At the HSE06 hybrid DFT level, Ba on Hf's site next to Zr on Hf's site in monoclinic HfO2 (P21/c) shows a binding energy (Fermi energy at mid-gap, energy released on pairing) of 0.04 eV and a binding energy (Fermi energy at the conduction band edge, energy released on pairing) of -0.06 eV.